Calculated properties

When thermally driven ALD of Cu on Cu(111) with copper 2,4-pentanedionate, Cu(C5H7O2)2, followed by (CH₃)₃CNH₂ (doses: 10 Pa for 2 s then 100 Pa for 10 s, with 5 s purges, acac: acetylacetonate) is calculated with a mean-field microkinetic model on RPBE//rev-vdW-DF2 (worse than guessing on published processes) (remark: this model missed its lab check; the precursor already loosens a ligand as it lands; the model has no sink for the precursor's carbon, so any that stays limits growth; no growth of Cu; that may be false, as this functional puts deposition too far uphill), the net Cu atom uptake per ALD cycle at 100 °C is 0.00 atoms/nm², the net Cu atom uptake per ALD cycle at 200 °C is 0.00 atoms/nm², the net Cu atom uptake per ALD cycle at 300 °C is 0.00 atoms/nm² and the net Cu atom uptake per ALD cycle at 400 °C is 0.00 atoms/nm².